cobalt disilicide (CoSi$_{2}$) (Fm$\bar{3}$m, No. 225), Cu$_{i}$ diffusion; optB86b-vdW on r2SCAN geometries (remark: not checked against measurements); relative energy of the true interstitial configuration, referenced to the most stable configuration with the atom on a host site: 0.23 eV